* Cu3Au-type CrPt3, point defect Ca_{Cr}, substitution level 1/8: r2SCAN+rVV10 (remark: doubtful) net spin magnetization integrated over the cell 20.59 μB
* pyrite-type SiN2, point defect Ga_{N}, substitution level 1/32: BLYP+U net spin magnetization integrated over the cell 2 μB, largest on-site spin moment 0.569 μB
* Ag2FeSnS4 (space group No. 42), point defect Al_{Sn}, substitution level 1/4: r2SCAN meta-GGA (remark: doubtful) net spin magnetization integrated over the cell 0.091 μB, largest on-site spin moment 3.447 μB
* Na2CdGeSe4 (space group No. 82), point defect V_{Na}^0 (site 1 of 2), 32-atom supercell: r2SCAN meta-GGA (remark: doubtful: the moment doesn't fit the electron count, so bands are partly filled on this k-mesh) net spin magnetization integrated over the cell 0.745 μB, largest on-site spin moment 0.039 μB